Crystal  Space group  Theory  Volume [A^3/atom]
cubic Ti4O  Pm-3m  SCAN  14.2
tetragonal Cs2AuCl  P4/mmm  WC  34.7